DFT results

Task: estimate the r2SCAN result for the (101̄0) facet of Ti₂CN (space group #166) (5.2 Å thick layer).
Answer: density of electronic states g(E) within roughly 0.2 eV on either side of the Fermi level 0.580 states/eV per atom

Q: What does PBEsol give for KMgAs (space group P63mc)?
A: The lattice constant a is 4.470 Å and the lattice parameter c is 11.23 Å.

Task: estimate the PBEsol result for diindium pentatelluride (space group #87).
Answer: lattice constant a 7.960 Å, lattice parameter c 7.271 Å, ρ 6.253 g cm⁻³, average nearest-neighbor distance ⟨dNN⟩ 2.848 Å and average bond length from In to its 4 closest atoms 2.821 Å

Task: estimate the PBE result for ScInAl2N4 (space group P2/m) (remark: doubtful).
Answer: conduction-band effective mass 0.56 m₀